Task: estimate the DFT (r2SCAN) result for KGaSe₂ (C2/c, No. 15) (+2.4% equibiaxial strain in (001)).
Answer: average volume per atom 31.5 Å³ per atom

Q: What does DFT (PBEsol) give for ordered YOCl₀.₅I₀.₅ (P4mm, No. 99)?
A: The K0 is 31 GPa.